DFT results

formula	system	method	remark	electric quadrupole coupling constant C_Q of the O-17 nucleus [MHz]	asymmetry ηQ of the quadrupole coupling tensor
melt-quenched amorphous InGaZnO₄ (quench rate 270 K/ps)	O atom (bonded to 2 In and 2 Zn at 1.97 to 2.35 Å), no defects, quench #4	r2SCAN	such values missed their lab check; a learned potential made the glass	2.83	0.64